Simulation summary

Task: estimate the DFT (r2SCAN) result for Ca2NiIrO6 [C2/m].
Answer: magnetic moment per atom 0.0 μB per atom